DFT results

[r2SCAN + harmonic transition-state theory] additional S atom in a-W₂N, averaged over cells, tunneling neglected (remark: not checked against measurements; a site's energy may be too low, if the glass itself settled; the glass itself settled at a saddle, which makes this unsure; a cell of the glass isn't fully settled; the settled glass's own saddles weren't calculated, which makes the barrier unsure; a most stable site has a host atom moved to another place, and a lower one may have been missed; mostly host atoms move at a saddle, so the prefactor is poor; an unconverged hop may be higher; leaves out a cell with no converged saddle; for H in metallic glasses such barriers are mostly above the measured ones; a learned potential made the glass; may be off by several orders of magnitude): decadic logarithm of the 25 °C diffusion constant in m²/s = -71.7, decadic logarithm of the 100 °C diffusion constant in m²/s = -58.6, decadic logarithm of the 400 °C diffusion constant in m²/s = -35.4
[r2SCAN with HSE06 band edges] monoclinic ZrO2 [P21/c], In on Zr's site (remark: the host's gap may be too narrow; the carriers probably lie mostly on the host's atoms; this method missed its lab check): (1+/1-) transition level above the valence band = 0.81 eV, (1+/1-) transition level below the conduction band = 4.40 eV
[optB86b-vdW on r2SCAN geometries] Ru₂Al₃ [No. 139], vacancy-mediated migration of Zr, begun from Zr on an Ru site and an Ru vacancy, lowest pair configuration with Zr relocated to an Al site (remark: not checked against measurements; the host rearranges differently round the pair and the lone vacancy): solute–vacancy binding enthalpy at 0 K (positive when the pair is bound) = 0.21 eV
[PBEsol on HSE06 geometries] β-Ga2O3 [C2/m], Hf on Ga's site next to Mg on Ga's site, charge +1, spin 1/2, on the Ga site with 6 O at a mean 2.00 Å and the Ga site with 6 O at a mean 2.00 Å, about C1 symmetry, nucleus: O with 3 Ga at 1.85 to 1.93 Å, 2.75 Å from the atom with the most spin: ¹⁷O isotropic hyperfine coupling constant = -3.84 MHz, anisotropic ¹⁷O hyperfine coupling constant b (A∥ = a + 2b) = -10.1 MHz, quadrupolar coupling constant χ of oxygen-17 = 5.84 MHz, ∫(ρ↑ − ρ↓) dV over the atom's Voronoi cell = 0.062 electrons
[PW6B95-D3(BJ)//ωB97X-D3(BJ)] gas-phase protonolysis Mo(N(CH₃)₂)4 + HI → Mo(N(CH₃)₂)3I + HN(CH₃)₂ (remark: the same calculation in ωB97M-V missed its lab check on transition metals' reaction enthalpies): ΔHr(T = 298 K) = -78.1 kJ mol⁻¹
[HSE06-D3(BJ)//r2SCAN+rVV10] Si(100)(2×1) with two H atoms per dimer (one on each Si), etch step (*Si)2(*SiH)SnH + H(g) → (*Si)(*SiH)SnH2 + *Si• (H• breaking the Sn-Si back bond, from the Sn side; Sn in place of the reacting Si atom), 1.18 nm² supercell (remark: not checked against measurements): relative energy of the product (separated reactants = 0) = -0.74 eV
[HSE06 + one-dimensional multiphonon theory] rutile (titanium dioxide), Cr_Ti defect, total magnetization (μB): 1 for q = +1, 2 for q = 0 (remark: depends on the cell's size; other routes probably dominate; such values missed their lab check badly, and real capture can be far faster): σn(T = 300 K) for direct multiphonon capture of an electron at a defect of charge +1 = 3.1e-23 cm², σn(T = 150 K) for direct multiphonon capture of an electron at a defect of charge +1 = 2.9e-24 cm², σn(T = 450 K) for direct multiphonon capture of an electron at a defect of charge +1 = 2.6e-22 cm², electron capture coefficient Cn at 300 K by direct multiphonon capture, initial charge state +1 = 3.9e-16 cm³/s, Eσ for electron capture near 300 K, initial charge state q = +1 = 0.12 eV
[DFT-r2SCAN] amorphous In-Ga-Zn-O (In:Ga:Zn = 1:2:1), Ga atom (bonded to 4 O; 3.10 Å from the defect) at an O vacancy (charge +2; the missing O was bonded to 2 Ga and 1 Zn; nearest metals Ga at 2.5 Å, Zn at 2.7 Å, Ga at 2.7 Å, Ga at 2.9 Å and Ga at 3.1 Å) (remark: not checked against measurements; a learned potential made the glass; without the cell's charged background, about 0.2 eV higher per unit of positive charge; with the core hole its sign may differ): initial-state Ga 1s core-level binding energy shift relative to the Ga average in the defect-free film = 0.00 eV, initial-state Ga 1s core-level shift (CLS) from the same atom's binding energy in the pristine structure = 0.19 eV
[r2SCAN on HSE06 geometries] wurtzite GaN [P63mc], N on Ga's site, charge -2, spin 1, about C1 symmetry, nucleus: Ga with 4 N at 1.91 to 1.93 Å, 2.69 Å from the atom with the most spin (remark: the state is in doubt; the ground state is unsure): nuclear quadrupole coupling constant (NQCC) of gallium-69 = 18.3 MHz, ∫(ρ↑ − ρ↓) dV over the atom's Voronoi cell = 0.046 electrons
[r2SCAN ΔSCF on HSE06+D3(BJ) geometries] single-layer WSe₂ with an amorphous HfO₂ overlayer, O atom (bonded to 3 Hf at 1.97 to 2.20 Å; 5.0 Å from the defect's centre; 3.3 Å into the amorphous HfO2 from the interface) at a Se vacancy with added 2 F (charge -2; 1.2 Å into the monolayer WSe2 from the interface) in a stack (remark: atoms' shifts narrowly missed their lab check; one small model of the interface): O 1s core-level shift (CLS) referenced to the same atom in the defect-free cell = -0.75 eV
[LAK on r2SCAN geometries] rutile GeO2 (P42/mnm) with Sb on 6.25% of the Ge sites (2.2×10²¹ cm⁻³), periodic array of neutral dopants, at the undoped r2SCAN lattice, no spin-orbit coupling (remark: not checked against measurements): EF − EC (undoped host with the same number of electrons in jellium) = 1.550 eV
[r2SCAN ΔSCF on r2SCAN+rVV10 geometries] hydroxylated α-Al2O3(0001), with 15.3 bridging OH per nm², Br atom (in Br5Ta; bonded to Ta; accepting 2 H bonds from O; one of 5 alike) of reacted TaBr5 (turned into Br5HOTa (with OH from the slab, with no bond to the surface)), coverage 0.73 per nm² (remark: not checked against measurements; other products may be lower): Br 3d5/2 chemical shift referenced to gas-phase TaBr₅, mean of 5 Br bonded to Ta = -2.90 eV, Br 3d5/2 initial-state CLS relative to the Br bonded to Ta in the free TaBr₅ molecule, mean of 5 such atoms = -2.16 eV, core-hole screening (final-state) term of the Br 3d5/2 shift relative to Br bonded to Ta in gaseous TaBr₅, a 5-atom average = -0.74 eV
[DD-RSH-CAM] 2H-molybdenum diselenide, Be_Mo defect: (0/1-) acceptor level above the valence band = 0.23 eV, (0/1-) acceptor level below the conduction band = 1.16 eV, (1-/2-) double acceptor level above the valence band = 1.02 eV, (1-/2-) double acceptor level below the conduction band = 0.37 eV
[LAK on r2SCAN geometries] a-In-Zn-O (cation ratio In:Zn = 1:5), In atom (bonded to 5 O at 2.09 to 2.25 Å), pristine structure from quench run 3 (remark: such values missed their lab check, which had only other elements; a learned potential made the glass; the sign means little, as η is near 1): ¹¹⁵In NQCC (C_Q) = 243 MHz
[optB86b-vdW] bilayer of GaSe-type GaInS2 (S-Ga-In-S from the bottom) on SnSe2 in AbC AbbA stacking, stacking written from the bottom layer up, anion sites capitalized, lattice mismatch fully accommodated by strain (remark: not checked against measurements): Δφ (electrostatic potential in vacuum, above minus below) = -268.5 mV, rigid-layer shear mode frequency = 16.3 cm-1, rigid-layer LBM frequency = 26.7 cm-1
[r2SCAN molecular dynamics] O/W(110) with 14.2 O per nm² added to the bare surface, one impact of a neutral 15 eV Ar atom, incident along the normal, aimed at a point 0.1 Å from the middle of the widest gap between the top atoms, on a line that passes 1.47 Å from O 1.2 Å above the top and 1.59 Å from O 1.2 Å above the top, slab at 0 K (remark: one trajectory, not a mean): kinetic energy of all atoms neither sputtered nor reflected at the end of the run (273 fs) = 3.66 eV, final potential energy gain after 273 fs = 3.84 eV, energy extracted by the damping forces emulating the rest of the solid over the whole 273 fs run = 1.15 eV
[PBEsol on HSE06 geometries] 2H-aluminum nitride, W_Al defect, charge +1, spin 1, about C3v symmetry, nucleus: N with 4 Al at 1.86 to 1.90 Å, 4.23 Å from the atom with the most spin, mean of 6 alike: ¹⁴N isotropic hyperfine coupling constant = 0.66 MHz, dipolar hyperfine coupling T of ¹⁴N (A∥ = A_iso + 2T) = 0.11 MHz, ¹⁴N quadrupole coupling constant e²qQ/h = -0.08 MHz, ∫(ρ↑ − ρ↓) dV over the atom's Voronoi cell = 0.003 electrons
[r2SCAN+rVV10//rev-vdW-DF2] Cu(P(CH3)3)Cp adsorbed on Al-terminated θ-CuAl2(001) precovered with 2.7 CH3CH(CH2)CH3 per nm², 1.83 nm² surface supercell (remark: the same calculation in rev-vdW-DF2 missed its lab check on clean surfaces; the search may have missed a lower arrangement of the layer): formation energy (against Cu(P(CH3)3)Cp(g)) = -2.21 eV, ΔE_ads relative to the clean surface (positive = weaker adsorption) = -0.43 eV
[transition-state theory with Eckart tunneling on PW6B95-D3(BJ)//ωB97X-D3(BJ)] gas-phase protolysis Ir(cod)Cp + HI → Ir(cod)I + CpH, cod: 1,5-cyclooctadiene (remark: the same calculation in ωB97M-V missed its lab check on rates): log10 of the bimolecular rate constant in cm³/(molecule·s) at 100 °C (high-pressure limit) = -24.2, log10 of the bimolecular rate constant in cm³/(molecule·s) at 200 °C (high-pressure limit) = -22.0, log10 of the bimolecular rate constant in cm³/(molecule·s) at 300 °C (high-pressure limit) = -20.7, log10 of the bimolecular rate constant in cm³/(molecule·s) at 400 °C (high-pressure limit) = -19.7
[PBEsol on HSE06 geometries] baddeleyite-type hafnium oxide, Irᵢ defect, charge 0, spin 1/2, about C1 symmetry, nucleus: O with 1 Ir at 2.07 Å and 3 Hf at 2.15 to 2.20 Å, 2.07 Å from the atom with the most spin (remark: this charge is never the stable one): ¹⁷O isotropic hyperfine coupling constant = -8.61 MHz, anisotropic ¹⁷O hyperfine coupling constant b (A∥ = a + 2b) = -1.60 MHz, quadrupolar coupling constant χ of oxygen-17 = -4.89 MHz, ∫(ρ↑ − ρ↓) dV over the atom's Voronoi cell = 0.011 electrons
[rev-vdW-DF2] hydroxylated α-cristobalite SiO₂(101) (single silanols, 4.9 OH/nm²), band of the umbrella of CH3 bonded to Si (3 modes per cell) at the reacting site before the step O-SiMe3* + AlMe2(OiPr) → O-AlMe(OiPr)* + SiMe4 (earlier: SiMe3(NMe2) binds at O-H and loses NMe2 as HNMe2), 1.6 nm² supercell (remark: such values missed their lab check in r2SCAN+rVV10): mean harmonic wavenumber weighted by IR intensity = 1243 cm-1
[r2SCAN-D4//ωB97X-D3(BJ)] gas-phase protolysis Ti(NH2)2CpCl + NH3 → Ti(NH2)3Cp + HCl (remark: the same calculation in ωB97M-V missed its lab check on activation energies; the saddle lies below the separated products; a lower saddle may exist): activation enthalpy at 298 K relative to the separated reactants on the singlet surface = 96.8 kJ mol⁻¹
[r2SCAN on HSE06 geometries] c-boron nitride, Be_B-C_N, charge -1, spin 1/2, about C3v symmetry, nucleus: B with 1 C at 1.55 Å and 3 N at 1.57 to 1.59 Å, 1.55 Å from the atom with the most spin, mean of 3 alike: e²qQ/h for ¹¹B = -1.59 MHz, ∫(ρ↑ − ρ↓) dV over the atom's Voronoi cell = 0.002 electrons
[DD-PBE0 on HSE06 geometries] cubic yttrium oxide [No. 206], Fe_Y defect, charge -2, spin 3/2, on the Y site with 6 O at a mean 2.28 Å, about C1 symmetry, nucleus: O with 4 Y at 2.23 to 2.30 Å, 3.77 Å from the atom with the most spin: ¹⁷O isotropic hyperfine coupling constant = 2.61 MHz, anisotropic ¹⁷O hyperfine coupling constant b (A∥ = a + 2b) = 0.33 MHz, quadrupolar coupling constant χ of oxygen-17 = -0.65 MHz, ∫(ρ↑ − ρ↓) dV over the atom's Voronoi cell = -0.028 electrons
[r2SCAN+rVV10] F-covered monoclinic HfO₂(-111), 18.3 F atoms/nm², reaction Hf* + pyridine(g) → Hf(py)* (py = pyridine) at a top Hf atom (originally bonded to 6 F; already out on the surface, 6.3 Å from its lattice site), rebuilt surface, 1.31 nm² simulation cell (remark: not checked against measurements; the surface has many rebuilt forms, and lower ones may exist; the surface is metastable, as it has a lower form): reaction energy of the ligand's uptake = -1.88 eV
[DFT-PBEsol] interstitial N at the (114)[1-10] symmetric tilt grain boundary in C11b WSi₂, 1 solute atom per 0.82 nm² (remark: not checked against measurements): Rice-Wang strengthening energy per solute atom (positive = strengthening, negative = embrittling), solute in its most stable site on either fracture surface = -1.90 eV
[DD-RSH-CAM] cubic scandium oxide, Si_O defect: nearest-neighbor Si-O distance (charge state +6) = 1.60 Å, off-centre displacement of the Si atom at charge +6 = 2.69 Å, nearest-neighbor Si-O distance (charge state +4) = 1.64 Å, off-centre displacement of the Si atom at charge +4 = 2.14 Å, nearest-neighbor Si-O distance (charge state +3) = 1.64 Å, off-centre displacement of the Si atom at charge +3 = 2.22 Å
[transition-state theory on RPBE with PBEsol's prefactor] Pt/Pd(111) (single adatom, B step, triangular microfacet) (remark: the same calculation in r2SCAN+rVV10 missed its lab check on barriers; the adatom is metastable, as it's lower once it enters or rearranges the surface; the slab's magnetism may be an artefact; the prefactor is assumed, and may be tenfold off): push-out rate per path for descending the step at 25 °C = 8e+08 s⁻¹, push-out rate per path for descending the step at 100 °C = 3.7e+09 s⁻¹, push-out rate per path for descending the step at 250 °C = 2.2e+10 s⁻¹, push-out rate per path for descending the step at 400 °C = 5.7e+10 s⁻¹
[DFT-HSE06] C [Fd-3m], Sn on C's site next to interstitial H, net spin 0 μB at charge +1 and 1 μB at charge 0 (remark: the pair isn't bound at some charges; such values missed their lab check): Franck–Condon relaxation energy in charge state +1 after a vertical transition from charge state 0 = 1.71 eV, Franck–Condon relaxation energy in charge state 0 after a vertical transition from charge state +1 = 0.66 eV
[optB86b-vdW on r2SCAN geometries] NbN [P-6m2], In migration by the vacancy mechanism, on N's site, paired with a vacancy of N, rich limits set by the pure elements or spontaneous vacancies, ignoring other compounds (remark: the same calculation in r2SCAN missed its lab check; diffusion in real samples may be far faster): Nb-rich activation energy for diffusion via equilibrium vacancies = 4.40 eV, N-rich activation energy for diffusion via equilibrium vacancies = 7.07 eV
[DFT-r2SCAN] zirconium silicate [No. 141], V_Zr-Hᵢ, charge -1, C1 symmetry, local vibrational mode: the highest of 3, mainly a stretch of O-H: harmonic frequency shift on replacing the defect's hydrogen with deuterium = -955.5 cm-1, ratio of harmonic wavenumbers before and after replacing the H atom in the defect with deuterium = 1.372, ¹⁶O → ¹⁸O isotope shift of the harmonic frequency for an O atom 0.98 Å from the defect H atom = -11.8 cm-1
[r2SCAN + Landauer transport] Co at the grain boundary of a Σ5 (001) twist bicrystal of fcc Cu, solute in place of Cu, solute density per area 1.56 nm⁻² (remark: this method missed its lab check on pure metals' clean boundaries; the functionals differ widely on the added resistance; what a magnetic solute adds depends strongly on the functional; may not be converged): spin-up specific resistance = 0.316 fΩ m², spin-down resistance-area product = 0.354 fΩ m²